DFT results

With rMS-RPBEl, we obtain for Rb2Ag2HfO4 in C222 a m$_h$* (harmonic average over directions) of 1.510 m_e.